aqueous-phase In–O bond scission in the In₂O₃ cluster model In(OH)₂(H₂O)-OIn(OH)₂(H₂O) by CH3COOH (pathway with the entering group first bound to the metal, at 1 M etchant with 3 more explicit waters) was studied in r2SCAN-D4/SMD//B3LYP-D4 (remark: this method missed its lab check; includes the metal's uptake of water; the metal may hold too few waters; forms with a further bridge, which can be much lower, were left out), where its relative Gibbs energy of the post-reaction complex (25 °C, separated reactants as zero) equals -80.1 kJ/mol.
the reaction of the SiGe model cluster SiH₂(OH)-GeH₃ with HF₂⁻ and NH₄⁺ in water that breaks the Si–Ge bond (1 M pre-complexed etchant, +3 explicit H2O, associative route) was studied in r2SCAN-D4/SMD//B3LYP-D4 (remark: this method missed its lab check), where its relative Gibbs energy of the post-reaction complex (25 °C, separated reactants as zero) equals -85.2 kJ/mol.
Within ωB97M-V/SMD//B3LYP-D4, aqueous scission of the Si-Si bond in Si(OH)₂-Si by water, assisted by H₃PO₄, on the edge of a 10-atom silicon cage terminated with H, a cluster model of Si (100) (associative attack at 1 molar etchant, with 3 more water molecules included explicitly) (remark: this method missed its lab check) is found to have a relative Gibbs energy of the post-reaction complex (25 °C, separated reactants as zero) of -67.3 kJ/mol.
aqueous Si-Si bond cleavage of SiH₂-Si by F⁻ plus NH₄⁺, ten-atom silicon cage capped with H, edge site, as on the (100) face (cluster model) (1 M pre-complexed etchant, +3 explicit H2O, associative route) was studied in ωB97M-V/C-PCM//B3LYP-D4 (remark: this method missed its lab check), where its relative Gibbs energy of the post-reaction complex (25 °C, separated reactants as zero) equals -14.4 kJ/mol.
Within LC-ωPBE-D3(BJ)/SMD//B3LYP-D4, the aqueous cleavage of the Si-O bond of Si(CH3)3-OH (a cluster model of a low-k organosilicate) by acid hydrolysis with H3O⁺ (3 further explicit waters, etchant at 1 mol/L, direct path with no adduct) (remark: this method missed its lab check; a structure keeps a stray imaginary mode; probably too high, as the hydronium must stay beside the bond) is found to have a relative Gibbs energy of the post-reaction complex (25 °C, separated reactants as zero) of 27.1 kJ/mol.
the cleavage of the Si–O bond in the borosilicate glass model cluster SiF₃-OB(OH)₂ by aqueous H₃PO₄ (associative attack at 1 molar etchant, with 3 more water molecules included explicitly) was studied in ωB97M-V/C-PCM//B3LYP-D4 (remark: this method missed its lab check), where its relative Gibbs energy of the post-reaction complex (25 °C, separated reactants as zero) equals 8.3 kJ/mol.
Within ωB97M-V/C-PCM//B3LYP-D4, the aqueous cleavage of the Si-O bond of Si(CH(CH3)2)(OH)2-OSiH3 (a cluster model of a low-k film or a silane's monolayer) by water (helped by H3PO4) (3 further explicit waters, etchant at 1 mol/L, associative path) (remark: this method missed its lab check) is found to have a relative Gibbs energy of the post-reaction complex (25 °C, separated reactants as zero) of 36.1 kJ/mol.
Within r2SCAN-D4/SMD//B3LYP-D4, the aqueous-phase reaction of HF plus H₃O⁺ with the scandium silicate model cluster Sc(OH)₂(H₂O)–OSi(OH)₃ that breaks the Sc–O bond (3 extra explicit H2O, [preassociated etchant] = 1 M, via initial coordination of the entering group to the metal) (remark: this method missed its lab check; includes the metal's uptake of water; the metal may hold too few waters; forms with a further bridge, which can be much lower, were left out) is found to have a relative Gibbs energy of the post-reaction complex (25 °C, separated reactants as zero) of -118.7 kJ/mol.